Simulation summary

HSE06-D3(BJ)//r2SCAN+rVV10 predicts that tetrakis(dimethylamido)hafnium adsorbed on a full inhibitor layer of benzotriazole (bound by benzotriazole + OH* → C6H4N3* + H2O; 4.2 per nm²), less one molecule per cell, on a-HfO₂ with an OH site density of 6.7 sites/nm² (1.19 nm² supercell) (remark: not checked against measurements; one patch of a glass that a learned potential made) has a non-dissociative adsorption energy (negative if bound) of -0.86 eV.